Crystal	Space group	Theory	Remark	Formation energy per atom [eV/atom]	experimental value
MgLaY	Cmcm, no. 63	rev-vdW-DF2	doubtful: it includes the strain energy of another functional's geometry	0.0	-
L12 AlCu₃	Pm3̄m, no. 221	SevenNet-0 (machine-learned potential)	-	-0.2	AlCu3 (phase not stated): formation enthalpy -16.8 kcal/mol, or -0.182 eV/atom (298 K)
TiGaO₃	R3̄, no. 148	DFT (r2SCAN)	-	-2.6	-
Ti2Sn2PtS10	P-3m1	DFT (PBEsol)	doubtful: it includes the strain energy of another functional's geometry	-0.8	-